Computed values

At the HSE06 level, H_ad on free-standing ML 2H-WSe₂ (remark: the same atoms are lower as another defect; not checked against measurements) shows a binding energy of the free neutral atom to the sheet (positive if bound) of 0.24 eV.

At the r2SCAN+rVV10 level, interstitial vanadium inside the layer in free-standing monolayer 2H-MoS2 (remark: the same atoms are lower as another defect; not checked against measurements) shows a binding energy of the free neutral atom to the sheet (positive if bound) of 1.44 eV.

At the r2SCAN+rVV10 level, C adatom on a freestanding InSe monolayer (remark: the same atoms are lower as another defect; not checked against measurements) shows a binding energy of the free neutral atom to the sheet (positive if bound) of 2.00 eV.

According to rev-vdW-DF2, S_ad on free-standing ML 2H-MoTe₂ (remark: not checked against measurements) has a binding energy of the free neutral atom to the sheet (positive if bound) of 2.18 eV.

At the rev-vdW-DF2 level, Pd_ad on free-standing ML 2H-MoSe₂ (remark: not checked against measurements) shows a binding energy of the free neutral atom to the sheet (positive if bound) of 2.18 eV.

At the HSE06 level, an adatom of Bi on free-standing monolayer h-BN (remark: lacks dispersion, which matters here; not checked against measurements) shows a binding energy of the free neutral atom to the sheet (positive if bound) of 0.01 eV.

According to HSE06, an adatom of S on free-standing monolayer WS2 (2H) under 2% biaxial compression (remark: not checked against measurements) has a binding energy of the free neutral atom to the sheet (positive if bound) of 1.50 eV.

According to HSE06, Pt adsorbed on free-standing monolayer 1T-PtSe₂ (remark: not checked against measurements) has a binding energy of the free neutral atom to the sheet (positive if bound) of 2.67 eV.

According to r2SCAN+rVV10, an interstitial Se atom located within the sheet of suspended single-layer Janus 2H-MoSSe (remark: the same atoms are lower as another defect; not checked against measurements) has a binding energy of the free neutral atom to the sheet (positive if bound) of -3.52 eV.

According to HSE06, O adatom on a freestanding MoSi₂N₄ monolayer (remark: not checked against measurements) has a binding energy of the free neutral atom to the sheet (positive if bound) of 1.22 eV.

At the HSE06 level, an adatom of Ni on free-standing monolayer PdSe2 (pentagonal) (remark: depends on the cell's size; not checked against measurements) shows a binding energy of the free neutral atom to the sheet (positive if bound) of 2.67 eV.

At the r2SCAN+rVV10 level, an adatom of Pt on free-standing monolayer phosphorene (remark: not checked against measurements) shows a binding energy of the free neutral atom to the sheet (positive if bound) of 5.12 eV.

At the rev-vdW-DF2 level, O adatom on a freestanding TiS₃ monolayer (remark: the same atoms are lower as another defect; not checked against measurements) shows a binding energy of the free neutral atom to the sheet (positive if bound) of 3.53 eV.

According to HSE06, Al adsorbed on free-standing monolayer 1T-ZrS₂ (remark: depends on the cell's size; not checked against measurements) has a binding energy of the free neutral atom to the sheet (positive if bound) of 2.35 eV.

According to rev-vdW-DF2, Au adsorbed on free-standing monolayer 1T-HfS₂ (remark: depends on the cell's size; not checked against measurements) has a binding energy of the free neutral atom to the sheet (positive if bound) of 1.27 eV.

According to HSE06, N adsorbed on free-standing monolayer 1T-SnS₂ (remark: the same atoms are lower as another defect; not checked against measurements) has a binding energy of the free neutral atom to the sheet (positive if bound) of 1.93 eV.